gaseous SiOBr2, name: dibromooxosilicon by ωB97M-V//ωB97X-D3(BJ) => ΔE_relax (cation, neutral geometry → cation geometry) -0.53 eV, change in anion energy upon geometry optimization from the neutral structure -1.34 eV
gaseous Bi(SH), name: (sulfanyl)bismuth by ωB97M-V//ωB97X-D3(BJ) => ΔE_relax (cation, neutral geometry → cation geometry) -0.07 eV, change in anion energy upon geometry optimization from the neutral structure -0.06 eV